| formula | symmetry | system | theory | result | lab value |
|---|---|---|---|---|---|
| TiO2 | Pn-3m | - | r2SCAN meta-GGA | density 3.55 g cm⁻³; E_compound − E_competing phases 222 meV atom⁻¹; cohesive energy (E_coh) 6.56 eV per atom | TiO2 (orthorhombic): density 4170 kg/m³ (293 K); TiO2 (phase not stated): cohesive energy 1913 kJ/mol (atomisation enthalpy at 298 K) |
| CaAuO2 | Pmmm | non-spin-polarized | r2SCAN meta-GGA | density 7.67 g cm⁻³; cohesive energy (E_coh) 4.54 eV per atom; DOS at the Fermi level 0.111 per eV per atom | - |
| SrAuSF | Cmme | - | r2SCAN meta-GGA | density 7.07 g cm⁻³; E_compound − E_competing phases -12 meV atom⁻¹; cohesive energy (E_coh) 4.52 eV per atom | - |
| Hf2TiN4 | Pnma | - | r2SCAN meta-GGA | density 9.58 g cm⁻³; E_compound − E_competing phases 52 meV atom⁻¹; cohesive energy (E_coh) 6.99 eV per atom | - |
| MoAsO4 | Pna21 | - | r2SCAN+U | density 4.96 g cm⁻³; E_compound − E_competing phases 48 meV atom⁻¹ | - |
| GdScV2Ge2 | I4mm | - | r2SCAN meta-GGA | density 6.41 g cm⁻³; E_compound − E_competing phases 50 meV atom⁻¹; cohesive energy (E_coh) 4.83 eV per atom; DOS at the Fermi level 0.35 per eV per atom | - |
| K2O (dipotassium monoxide) | Pnma | - | GGA-PBEsol | density 2.65 g cm⁻³; E_compound − E_competing phases 32 meV atom⁻¹ | K2O (cubic, Fm-3m): density 2.32 g/cm³ (293 K, listed as specific gravity) |
| Co3ZrO5 | P21/c | - | r2SCAN+U | density 5.90 g cm⁻³; E_compound − E_competing phases 42 meV atom⁻¹ | - |
| Rh3B7O13Br | F-43c | - | r2SCAN meta-GGA | density 5.02 g cm⁻³; E_compound − E_competing phases 58 meV atom⁻¹; cohesive energy (E_coh) 6.08 eV per atom | - |
| CoTi2WN5 | Pm | non-spin-polarized | r2SCAN meta-GGA | density 7.50 g cm⁻³; cohesive energy (E_coh) 6.02 eV per atom; DOS at the Fermi level 0.158 per eV per atom | - |
| oxyvanite (trivanadium pentoxide) | - | - | r2SCAN+U | density 4.72 g cm⁻³; E_compound − E_competing phases 21 meV atom⁻¹; DOS at the Fermi level 0.12 per eV per atom | V3O5 (Magnéli phase, P2/c): density 4.76 g/cm³ |
| MgMnAl2O6 | R-3 | - | r2SCAN meta-GGA | density 4.25 g cm⁻³; E_compound − E_competing phases 53 meV atom⁻¹; cohesive energy (E_coh) 5.75 eV per atom | - |
| GeSe3 | P43 | - | r2SCAN+rVV10 | density 4.86 g cm⁻³; E_compound − E_competing phases 2 meV atom⁻¹; cohesive energy (E_coh) 3.27 eV per atom | Ge0.25Se0.75 (alloy, amorphous): density 4.35 g/cm³ |
| Mg3SbN | Pm-3m | - | r2SCAN+rVV10 | density 4.26 g cm⁻³; E_compound − E_competing phases -57 meV atom⁻¹; cohesive energy (E_coh) 3.39 eV per atom | - |
| V6IrSi | Pm-3 | - | r2SCAN meta-GGA | density 8.31 g cm⁻³; E_compound − E_competing phases 19 meV atom⁻¹; cohesive energy (E_coh) 5.49 eV per atom; DOS at the Fermi level 1.04 per eV per atom | - |
| Mn3AlAs3 | P21/m | - | r2SCAN+rVV10 | density 5.91 g cm⁻³; E_compound − E_competing phases 83 meV atom⁻¹; cohesive energy (E_coh) 3.71 eV per atom; DOS at the Fermi level 0.42 per eV per atom | - |